Computed values

Crystal & Space group & System & Functional & Seebeck coefficient at 300 K (doping 1e+18 per cm³) [μV/K] & Seebeck coefficient at 300 K (doping 1e+19 per cm³) [μV/K] & Seebeck coefficient at 300 K (doping 1e+20 per cm³) [μV/K] & Seebeck coefficient at 300 K (doping 1e+21 per cm³) [μV/K] \\
\hline
rhombohedral ZnC2S2O6F6 & R-3 & holes & r2SCAN with spin–orbit coupling & 741 & 543 & 344 & 144 \\